Simulation summary

crystal & symmetry & functional & remark & undoped Seebeck coefficient (a, 300 K) [μV/K] & undoped Seebeck coefficient (a, 600 K) [μV/K] & undoped Seebeck coefficient (a, 900 K) [μV/K] & undoped Seebeck coefficient (c, 300 K) [μV/K] & undoped Seebeck coefficient (c, 600 K) [μV/K] & undoped Seebeck coefficient (c, 900 K) [μV/K] \\
\hline
Sc$_2$Rh$_5$GaB$_2$ & P4/mbm & r2SCAN+SOC & The undoped crystal's own electrons and holes change the coefficient by 10 μV/K or more up to 10²¹ per cm³ at 300 K, up to 10²¹ at 600 K and up to 10²¹ at 900 K, and the second set's often at heavier doping and lower temperature too. Those values hang on the overlap, and on giving electrons and holes the same relaxation time. r2SCAN can close a real gap. HSE06 gives these bands no gap & 34 & 60 & 74 & 15 & 19 & 13 \\